Computed values

| Crystal | Space group | Theory | Maximum piezoelectric energy-harvesting FOM (e31,f)²/(ε_0ε_r) [GPa] | Hydrostatic piezoelectric charge coefficient [pC/N] | Highest piezoelectric charge constant in shear [pC/N] | Maximum thickness-shear electromechanical coupling coefficient k² [%] |
|---|---|---|---|---|---|---|
| AlAcSrO4 | Cmcm, #63 | a symmetry test for piezoelectricity | 0.0 | 0.0 | 0.0 | 0.0 |